Calculations on the band of the bend of SiH bonded to three Si (2 modes per cell) at the reacting site after the step H2O(g) → OH* + H* (at the two atoms of one dimer (bare Si and bare Ge)) on (001) face of silicon (2×1 structure, rest of the surface covered with H) (2.4 nm² surface cell) with rev-vdW-DF2 (remark: the product may have lower forms) yield an intensity-weighted average harmonic wavenumber of 594 cm⁻¹.
Calculations on an intermediate of the gas-phase ligand exchange Ru(CH2CHCH2)2(cod) + AlCl3 → Ru(CH2CHCH2)(cod)Cl + Al(CH2CHCH2)Cl2 (singlet, with both the old and the new bonds; cod: 1,5-cyclooctadiene) with ωB97X-D3(BJ) yield a d(Al–C) for the bond formed by the reaction of 1.97 angstrom and a Mayer bond order of the Al–C bond formed in the reaction of 1.00.
With r²SCAN, we obtain for a substitutional beryllium impurity at the indium site neighboring phosphorus on the indium site in zinc-blende indium phosphide (charge +1, atom: P with 4 P at 2.24 to 2.26 Å, part of the defect) a QTAIM atomic charge of P in the ground state of 0.05 e and a Δq_Bader(P) relative to the pristine bulk of 0.87 e.
With r2SCAN+rVV10 on rev-vdW-DF2 geometries, we obtain for an ordered monolayer of the sulfonic acid C8H18O3S (R-SO3H → RSO3* + H*, R = octyl, H* on a surface anion) on bare tetragonal SrTiO3(001), SrO-ended (2-molecule cell, 2.2 molecules/nm²) (remark: not checked against measurements) a monolayer formation energy per molecule from the uncoated substrate and the vapor (negative values favorable) of -3.71 eV.
Calculations on CH3CH2OH(ads) → CH2CH2OH(ads) + H(ads) on Mo(110) at a CO precoverage of 10.7 nm⁻² (supercell area of 1.12 nm²) with harmonic transition-state theory on r2SCAN+rVV10//rev-vdW-DF2 (remark: the same calculation in rev-vdW-DF2 missed its lab check on clean surfaces' barriers; the barrier may be too high, as the path starts above the reactants' lowest state) yield a log10 of the forward rate constant in s⁻¹ at 200 °C of 2.5, a log10 of the forward rate constant in s⁻¹ at 300 °C of 4.2, a log10 of the forward rate constant in s⁻¹ at 400 °C of 5.4, a lg(k_rev/s⁻¹) at 300 °C, site-normalised, unit coverages of 4.2 and a log10 of the reactive sticking coefficient at 300 °C, neglecting site blocking by the layer of -8.2.
Calculations on the zirconium vacancy in zircon-type ZrSiO4 (total spin moment of 1 μB in the +1 charge state and 0 μB in the 0 charge state) with DD-r2SCAN (remark: the carrier changes its orbital on the way; such barriers missed their lab check, and real ones can be far lower) yield a Marcus barrier for hole capture in charge state 0 of 0.02 eV.
Calculations on a Si atom (bonded to 4 O at 1.59 to 1.66 Å; 2.4 Å from the defect's centre; 3.1 Å into the amorphous SiO2 from the interface at the C face (000-1) of 4H-SiC) at an O vacancy (charge +1; spin moment 1 μB; 5.4 Å into the amorphous SiO2 from the interface at the C face (000-1) of 4H-SiC) in a stack of nitrided SiO2 on the polar faces of 4H-SiC with PBEsol ΔSCF on HSE06 geometries (remark: atoms' shifts narrowly missed their lab check; one small model of the interface; the carrier is trapped on other atoms nearby; the frozen core made Si's shifts 12% too large in test molecules; includes this model's interface dipole) yield a Si 2p ΔBE (initial-state part, ref. mean BE inside 4H-SiC without the defect) of 1.01 eV and a final-state term of ΔBE(Si 2p) vs. avg. BE inside defect-free 4H-SiC of 1.45 eV.
Calculations on a substitutional lithium impurity at the gallium site neighboring the oxygen vacancy in beta-gallium oxide (Ga site: 4-fold O coordination, mean distance 1.84 Å, O site: 3-fold Ga coordination, mean distance 1.91 Å, net moment 2 μB (q = +2) and 1 μB (q = +1)) with r²SCAN (remark: one charge would lose its carrier to a band; the host also self-traps holes; such energies were too low in their lab check) yield a vertical excitation energy from the VBM to the defect level, initial charge state +2 of 0.74 eV.
Calculations on an O atom (bonded to 3 Ga at 1.89 to 2.01 Å) in indium gallium oxide (amorphous, 2 In per 1 Ga) (defect-free, melt-quenched sample 8) with r2SCAN with semicore states (remark: such values missed their lab check; a learned potential made the glass) yield a nuclear quadrupole coupling constant C_Q of ¹⁷O of 5.40 MHz.
With GGA-PBEsol, we obtain for the band of the O-H stretch of weakly hydrogen-bonded OH bonded to Si (the lower in wavenumber of 2 such; 2 modes per cell) at the reacting site before the step O-H* + Mo(NtBu)2(NMe2)2 → O-Mo(NtBu)2(NMe2)* + HNMe2 on α-cristobalite SiO2(101) with 4.9 single silanols per nm² (1.6 nm² cell) (remark: such values missed their lab check in r2SCAN+rVV10) an intensity-weighted average harmonic wavenumber of 3492 cm⁻¹.
With PBEsol ΔSCF on HSE06 geometries, we obtain for an N atom (bonded to 4 Ga at 1.92 to 1.99 Å; 3.3 Å from the defect's centre; 3.5 Å into the GaN from the interface) at an N vacancy (charge -1; 4.4 Å into the GaN from the interface) in a stack of SiO2/GaN(1-100) (remark: atoms' shifts narrowly missed their lab check; one small model of the interface) an E_B(N 1s) − ⟨E_B⟩(N 1s inside defect-free GaN) of -0.61 eV, a ΔE_init(N 1s) relative to the mean binding energy inside defect-free GaN of -0.52 eV and a N 1s final-state shift vs. the average peak position in the interior of the pristine GaN of -0.09 eV.
With r2SCAN on r2SCAN+rVV10 geometries, we obtain for the reaction Si-O + H2S → Si-SH + H-O of one molecule with one Si-O bond in porous organosilicate glass (SiCOH) with a CH3:Si ratio of 2:3 (Si27C18O45H54 model) (for one 1.61 Å Si–O bond chosen for its low-energy transition state, attacked Si coordinated by 4 O, leaving O by 2 Si, Si–O–Si angle 146°) (remark: the same calculation in r2SCAN+rVV10 missed its lab check on reaction energies; the glass is a bond-switching model) a reaction energy relative to the gas-phase molecule and the pristine glass (negative = exothermic) of 0.84 eV.
Calculations on orthorhombic antipolar ZrO2 (space group No. 61, Pbca) containing yttrium on 6.25% and molybdenum on 3.12% of its cation sites (fully relaxed, single Zr29Y2MoO64 SQS) with HSE06 on r2SCAN+rVV10 geometries (remark: not checked against measurements) yield a highest occupied level relative to that of the polar Pca2_1 phase, aligned at the anions of -0.13 eV and a conduction band minimum relative to that of the polar Pca21 phase (aligned at the anions) of -0.06 eV.
Calculations on an O vacancy with added 2 H (charge +2; 5.9 Å into the amorphous InGa3Zn2O8 from the interface; nearest its centre are H at 1.0 Å, O at 1.7 Å and H at 1.8 Å) in a stack of a-HfO2/a-InGa3Zn2O8 stack with PBEsol on HSE06 geometries (remark: atoms' shifts narrowly missed their lab check; one small model of the interface; includes a wider rearrangement of the stack; atoms move off their sites; the passivant doesn't stay bonded at the defect) yield an initial-state O 1s BE with the defect minus that without it, for one atom 4.4 Å from the defect center of 0.39 eV.
Calculations on Ga(C2H5)3 + NH2 → Ga(C2H4)(C2H5)2 + NH3 (abstraction, gas phase) with ωB97X-D3(BJ) yield a reaction entropy change ΔS at 298 K and a pressure of 1 bar of -4.4 J/(mol K) and a ZPE contribution to the enthalpy of reaction of 8.4 kJ mol⁻¹.
Calculations on the adsorbed product of the step SiH2Cl* → SiH2* + Cl* (earlier: SiH2Cl2 dissociates at its bond to Cl) on bare Co(0001) (coverage 1.19 per nm²) with r2SCAN on r2SCAN+rVV10 geometries (remark: the product may have lower forms) yield a Φ (with adsorbate) of 4.69 eV.